{"formula": "strontium hafnium sulfide (SrHfS3)", "sg": "I4/mcm", "xc": "r²SCAN", "E_form [eV atom⁻¹]": -2.06}
{"formula": "Y4IrTe3", "sg": "I4/mmm", "xc": "OFR2", "remark": "doubtful: it includes the strain energy of another functional's geometry", "E_form [eV atom⁻¹]": -1.14}
{"formula": "S6SeTeW4", "sg": "P1", "xc": "DFT-LDA", "remark": "doubtful: it includes the strain energy of another functional's geometry", "E_form [eV atom⁻¹]": -0.85}
{"formula": "Pb2HgSTeSe", "sg": "Cm", "xc": "r²SCAN", "E_form [eV atom⁻¹]": -0.41}
{"formula": "Al4PtSn", "sg": "P4/mmm", "xc": "GGA-PBEsol", "E_form [eV atom⁻¹]": -0.38}
{"formula": "Sb2SrV", "sg": "R-3m", "xc": "r²SCAN", "E_form [eV atom⁻¹]": -0.52}
{"formula": "Cd4Se7TeZn4", "sg": "P3m1", "xc": "vdW-DF3-opt1", "remark": "doubtful: it includes the strain energy of another functional's geometry", "E_form [eV atom⁻¹]": -0.54}
{"formula": "SrPbGe2O6", "sg": "Fm-3m", "xc": "HSE", "E_form [eV atom⁻¹]": -1.83}
{"formula": "ordered Ta0.5Nb0.5W", "sg": "Fm-3m", "xc": "WC", "E_form [eV atom⁻¹]": -0.07}
{"formula": "In5As2Sb3", "sg": "Immm", "xc": "r²SCAN", "E_form [eV atom⁻¹]": -0.07}
{"formula": "BaFLuTe2", "sg": "P4/mmm", "xc": "PET-MAD-S 1.6 (machine-learned potential)", "E_form [eV atom⁻¹]": -2.54}
{"formula": "AuCo2NiPt4", "sg": "P4mm", "xc": "r²SCAN", "E_form [eV atom⁻¹]": -0.10}